* CS$_2$ (space group P6$_3$/mmc), external pressure of 1.5 GPa: r²SCAN+D4 (remark: doubtful: it includes the strain energy of another functional's geometry) ΔH relative to Pnma 1475 meV/atom